Formula, System, Functional, Remark, Result
(CH3)2NNH2(ads) → N(CH3)2(ads) + NH2(ads) on Mo(110), -, harmonic transition-state theory on optB88-vdW//rev-vdW-DF2, the same calculation in rev-vdW-DF2 missed its lab check on barriers, decadic logarithm of the forward rate coefficient in s⁻¹ at 200 °C 11.3; decadic logarithm of the forward rate coefficient in s⁻¹ at 300 °C 11.7; decadic logarithm of the forward rate coefficient in s⁻¹ at 400 °C 12.0; log10 of the reverse reaction rate per site in s⁻¹ at unit coverages and 300 °C -10.5; common logarithm of the reaction probability per molecule striking the surface from the gas at 300 °C 0.0
reaction Ru(acac)2(CO)* → Ru(acac)2* + CO* on Ru(10-15), acac: acetylacetonate, harmonic transition-state theory on rev-vdW-DF2, this method missed its lab check on barriers, decadic logarithm of the forward rate coefficient in s⁻¹ at 200 °C 12.6; decadic logarithm of the forward rate coefficient in s⁻¹ at 300 °C 12.6; decadic logarithm of the forward rate coefficient in s⁻¹ at 400 °C 12.6; log10 of the reverse reaction rate per site in s⁻¹ at unit coverages and 300 °C 9.9